Calculated properties

r²SCAN predicts that Al on the Ga site in GaPd2La (R-3m, no. 166) (site fraction 1/8) has a unit-cell edge length a of 4.413 Å, a lattice constant c of 14.77 Å, a mean dopant-site bond length (CN = 6) of 2.608 Å and an atomic volume change ΔΩ/Ω0 of 0.131 %.
LDA gives the (110) facet of PdRh4Ti5 (P4/mmm, no. 123) (thickness t = 8.2 Å) (remark: doubtful: it includes the strain energy of another functional's geometry) a surface energy per unit area of 2.32 J/m^2.
LDA gives the (100) facet of Ir4Ru5 (I4/mmm, no. 139) (thickness t = 16.1 Å) (remark: doubtful: it includes the strain energy of another functional's geometry) a surface energy per unit area of 3.91 J/m^2.
HSE predicts that the neutral Br vacancy in Zn2PBr (P-4m2, no. 115) (32-atom simulation cell, with respect to the elemental phases) (remark: doubtful: it includes the strain energy of another functional's geometry) has an energy of formation of 3.67 eV.
GGA-PBEsol predicts that Ni4CaSb2 (I4/mcm, no. 140) (remark: without LO-TO splitting) has a highest optical phonon frequency at Γ of 272 cm-1.
r²SCAN predicts that Ir2HfMg (Fm-3m, no. 225) has a volume of 15.9 Å^3/atom.
r²SCAN gives the neutral C vacancy in CsBC4N4 (C2/c, no. 15) (40-atom simulation cell, with respect to the elemental phases) an energy of formation of 2.56 eV.
TM predicts that the (11-20) facet of Cd2RaAs2 (P-3m1, no. 164) (thickness t = 4.5 Å) (remark: doubtful: it includes the strain energy of another functional's geometry) has a surface energy per unit area of 0.58 J/m^2.
SevenNet-0 (machine-learned potential) gives MnFe3 (P63/mmc) an arithmetic mean of the Voigt and Reuss shear moduli of 76.89 GPa, a Young's modulus (Voigt–Reuss–Hill average) of 192.7 GPa, an elastic constant C11 of 250.1 GPa, an elastic constant C12 of 144.4 GPa, an elastic constant C13 of 13.54 GPa and an elastic constant C33 of 329.6 GPa.
mTASK gives an ultrathin sheet of ZrOTe (P4/nmm, no. 129) (layer count 2) an E_vac − E_VBM of 5.31 eV.
LDA predicts that a (001)-oriented slab of In2CuLa (about 11 Å thick, orientation given in the ordered crystal's axes, with aluminum in place of the outermost indium) has a workfunction of 4.08 eV.
SOGGA gives the neutral Pt vacancy (site 1 of 3) in ZnPt4Ca2Si3 (P-4m2, no. 115) (40-atom supercell) a density of states within about 0.4 eV of the Fermi energy of 0.491 states/eV per atom.